Simulation summary

## isolated slab with 6 metal-atom layers built from bulk P42/nmc Hf0.5Zr0.5O2 in the (101) orientation, Miller indices for a 3.6 × 3.6 × 5.2 Å cell, alternating Hf and Zr planes, unpassivated, 1 Mg_Hf + 1 V_O per 45 Å² cell, dopants in the subsurface cation layer
r²SCAN+rVV10 results
remark: not checked against measurements; the doped film is only metastable
average effective coordination number (ECN) of magnesium atoms: 6.1
average Mg bond length: 2.160 Å
average q_Bader(Mg): 1.72 e
nearest oxygen vacancy–magnesium distance: 4.18 Å
average change in bond vectors far from the dopants: 0.01 Å

## slab model of the monoclinic ZrO2 (-111) surface (P21/c, free-standing, 6 cation layers), bare slab, 1 Mg_Zr + 1 V_O per 44 Å² cell, Mg in the middle layers
r²SCAN+rVV10 results
remark: not checked against measurements
average effective coordination number (ECN) of magnesium atoms: 5.8
average Mg bond length: 2.130 Å
average q_Bader(Mg): 1.70 e
nearest oxygen vacancy–magnesium distance: 2.23 Å
average change in bond vectors far from the dopants: 0.05 Å